## FeSi-type AlPd, (110) slab, thickness t = 6.9 Å
optB88-vdW results
calculated energy gap: 0.00 eV

## Cu7Si in No. 225
r2SCAN+SOC results
density of states within about 0.4 eV of the Fermi energy: 0.265 states/eV per atom

## Zn2HgCdTe4 in No. 8, (010) slab, thickness t = 4.4 Å
DFT-PBEsol results
γ_surf: 0.20 J m-2

## Be3HgTe3S in R3m
MACE-MPA-0 (machine-learned potential) results
Hill-averaged shear modulus G_H: 31.51 GPa
VRH Young's modulus: 80.46 GPa
maximum phonon frequency at Γ (simulation cell): 479.3 cm-1
ΔH_mix relative to Be3HgTe4 (P-43m) and Be3HgS4 (P-43m): 38.16 meV/atom
isotropic Poisson ratio (VRH): 0.277
v_L (polycrystal): 4.249 km s⁻¹